Q: What does r2SCAN+U give for NiMn3Cr2P6O24 in P1?
A: The P 3p orbital occupancy per atom is 1.0, the P 3p-band center vs. VBM (occupied states) is -6.24 eV, the O 2p orbital occupancy per atom is 5.0 and the O 2p-band center vs. VBM (occupied states) is -4.10 eV.

Task: estimate the r2SCAN+rVV10 result for RbCuPuCl5 in C2/c.
Answer: magnetic moment 0.62 μB per atom